low-density non-crystalline InGaZnO4 (mass density 5.53 g/cm³), Zn atom (bonded to 3 O and 1 H; to 4 O without the defect; 1.77 Å from the defect) at an O vacancy holding two H (charge +2; as one H on metal and a hydroxyl; the missing O was bonded to 2 In, 1 Ga and 1 Zn; nearest metals Ga at 1.7 Å, Zn at 2.0 Å, In at 2.6 Å, In at 2.9 Å and Ga at 3.1 Å)
functional: DFT-r2SCAN
remark: not checked against measurements; a learned potential made the glass; without the cell's charged background, about 0.2 eV higher per unit of positive charge; with the core hole its sign may differ
initial-state Zn 1s core-level shift (CLS) from the mean Zn binding energy in the defect-free film: 0.82 eV
initial-state Zn 1s core-level shift (CLS) from the same atom's binding energy in the pristine structure: 0.79 eV